formula & symmetry & theory & remark & highest phonon wavenumber at q = 0 (without LO–TO splitting) [cm⁻¹] \\
\hline
Ti2MoZn3 & P4/mmm & DFT (PBEsol) & without LO-TO splitting & 263 \\